We ran AM05 on Pb3ZrTiSnO9 [Cm] (remark: doubtful: it includes the strain energy of another functional's geometry) and found that its energy of mixing from Pb3Ti2SnO9 and Pb3Zr2SnO9 in the Cm structure is 1.591 meV/atom.